Calculated properties

- FeSiO3 (C2/c): r2SCAN+U density ρ 4.07 g/cm^3, E$_{compound}$ − E$_{competing}$ phases -9 meV/atom [measured: FeSiO3 (ferrosilite, orthorhombic, Pbca): density = 3.96 g/cm³]
- CuOs$_3$WTa$_5$ (R3m): DFT-PBE net spin moment 0.00 μ_B/atom
- Sn$_2$P$_2$S$_6$ (R$\bar{3}$): rev-vdW-DF2 net spin moment 0.00 μ_B/atom
- RbSr2Cl5 (I4/mcm): G0W0 with spin-orbit coupling computed bandgap energy 8.45 eV